Simulation summary

r2SCAN gives interstitial H near the interface of SiO2 on the polar faces of 4H-SiC (4.7 Å into the 4H-SiC from interface 2, the C face, (000-1), of 4H-SiC against SiO2, bonded to 1 C + 1 Si at charge +1, bonded to 3 Si at charge -1) (remark: one site in one model; a metastable level in HSE06; the same calculation in HSE06 missed its lab check) a transition level above valence band of 4H-SiC (+1/0) of 1.84 eV and a transition level above valence band of 4H-SiC (0/-1) of 0.92 eV.